DFT results

| compound | symmetry | functional | bulk modulus B_0 [GPa] |
|---|---|---|---|
| monoclinic Sr₁₉CuIn₁₂ | #6 | DFT-r2SCAN | 23 |